| crystal | symmetry | case | functional | remark | result |
|---|---|---|---|---|---|
| monoclinic indium gallium aluminum oxide InGa2AlO6 | Cm | zinc substitutional on gallium (4-fold site), 1 in 8 | MACE-MPA-0 (machine-learned potential) | - | substitutional energy 1.9 eV |
| trigonal titanium tantalum tungsten nitride TiTaWN3 | P3m1 | neutral vacant nitrogen site (next to 3 Ti and 3 W), 24-atom cell | r2SCAN | - | D(E) averaged from about 0.4 eV below to about 0.4 eV above EF 0.392 states/eV per atom |
| monoclinic GaAl3B2AsP5 | Cm | - | HSE03 | doubtful: it includes the strain energy of another functional's geometry | alloy formation enthalpy from the Cm parent compounds GaAl3B2P6 and GaAl3B2As6 -6.704 meV atom⁻¹ |
| cubic SnOS | P2_13 | neutral copper in an interstitial position, 24-atom cell, from the pure elements | PET-OMAD-S (machine-learned potential) | - | formation energy 0.9 eV |